Computed values

With HSE06, we obtain for a (110)-oriented SnPb3Se4 surface (No. 123) (slab thickness = 9.1 Å) an electron affinity χ of 3.55 eV.
Calculations on the (010) surface of Cs2PdS2 (Immm) (11.0 Å film) with mTASK yield an electron affinity χ of 2.14 eV.
With HSE06, we obtain for a (100)-oriented ZnAg2SiO4 surface (No. 82) (slab thickness = 12.4 Å) an electron affinity χ of 5.10 eV.
With PBEsol, we obtain for a (100)-oriented PdRbCsSe2 surface (No. 44) (slab thickness = 3.8 Å) an electron affinity χ of 3.37 eV.
With HSE03, we obtain for the (001) surface of GdNbO4 (P2/c) (10.6 Å film) an electron affinity χ of 3.20 eV.
With PBEsol, we obtain for a (010)-oriented AlIn3N2As2 surface (No. 8) (slab thickness = 7.3 Å) an electron affinity χ of 4.58 eV.
Calculations on a (100)-oriented Cd2OSe surface (No. 62) (slab thickness = 9.0 Å) with r2SCAN yield an electron affinity χ of 4.63 eV.
With HSE06, we obtain for a (010)-oriented B4P2AsSb surface (No. 8) (slab thickness = 5.0 Å) an electron affinity χ of 5.20 eV.
With r2SCAN, we obtain for a (010)-oriented ScLuY2O6 surface (No. 14) (slab thickness = 5.5 Å) an electron affinity χ of 2.23 eV.
Calculations on a (11-20)-oriented Pb2CaTe3 surface (No. 164) (slab thickness = 11.3 Å) with SOGGA yield an electron affinity χ of 3.60 eV.
Calculations on a (100)-oriented AlInAsSb surface (No. 31) (slab thickness = 15.1 Å) with r2SCAN yield an electron affinity χ of 3.85 eV.
Calculations on a (001)-oriented NbAlO4 surface (No. 13) (slab thickness = 12.2 Å) with TASK yield an electron affinity χ of 3.03 eV.
With optB86b-vdW, we obtain for the (110) surface of Ba2AuP (Fm-3m) (16.5 Å film) an electron affinity χ of 2.71 eV.
With PBEsol, we obtain for the (110) surface of LiSb3O4Cl2 (Amm2) (3.7 Å film) an electron affinity χ of 2.81 eV.
Calculations on a (110)-oriented AlNaFr2Cl6 surface (No. 225) (slab thickness = 7.3 Å) with PBEsol yield an electron affinity χ of 2.62 eV.
Calculations on a (11-20)-oriented HfLaSbO6 surface (No. 149) (slab thickness = 8.1 Å) with HSEsol yield an electron affinity χ of 3.62 eV.
Calculations on a (010)-oriented CdBe2Se3 surface (No. 43) (slab thickness = 5.8 Å) with HLE17 yield an electron affinity χ of 3.99 eV.
With LDA, we obtain for a (001)-oriented KCl3 surface (No. 2) (slab thickness = 7.6 Å) an electron affinity χ of 4.69 eV.
With HSE06, we obtain for a (100)-oriented MgRb2ClBr3 surface (No. 71) (slab thickness = 10.0 Å) an electron affinity χ of 1.72 eV.
With LDA, we obtain for a (11-20)-oriented K6O2Se surface (No. 162) (slab thickness = 3.4 Å) an electron affinity χ of 0.92 eV.
With LDA, we obtain for a (11-20)-oriented ScBN2 surface (No. 156) (slab thickness = 6.1 Å) an electron affinity χ of 1.84 eV.
Calculations on a (11-20)-oriented BiLuO3 surface (No. 161) (slab thickness = 5.9 Å) with PBEsol yield an electron affinity χ of 2.08 eV.
With HSE06, we obtain for an isolated sheet of InScTe3 (No. 36) (2-layer slab) an electron affinity χ of 4.38 eV.
With r2SCAN+rVV10, we obtain for the (101) surface of scheelite-type YVO4 (I41/a) (4.6 Å film) an electron affinity χ of 3.40 eV.
Calculations on a (001)-oriented Ag2ThNa2Se4 surface (No. 12) (slab thickness = 20.8 Å) with vdW-DF2 yield an electron affinity χ of 3.17 eV.
Calculations on a (11-20)-oriented Al4InN2P3 surface (No. 160) (slab thickness = 7.3 Å) with HSE12s+SOC yield an electron affinity χ of 3.89 eV.
With r2SCAN+rVV10, we obtain for a (100)-oriented CoBaTe2O8 surface (No. 12) (slab thickness = 8.4 Å) an electron affinity χ of 5.02 eV.
Calculations on an isolated sheet of Hf2TiS6 (No. 162) (2-layer slab) with r2SCAN+rVV10 yield an electron affinity χ of 5.53 eV.
With r2SCAN+rVV10, we obtain for an isolated sheet of MnCa2I6 an electron affinity χ of 3.45 eV.
With PBEsol+D3, we obtain for a (10-10)-oriented Zn3Cd2MgS6 surface (No. 157) (slab thickness = 17.6 Å) an electron affinity χ of 4.12 eV.
With BEEF-vdW, we obtain for a (100)-oriented Hg3Cd2Te5 surface (No. 44) (slab thickness = 4.6 Å) an electron affinity χ of 3.91 eV.
Calculations on the (110) surface of Sr3BeN2O (P4/mmm) (5.3 Å film) with PBEsol yield an electron affinity χ of 1.84 eV.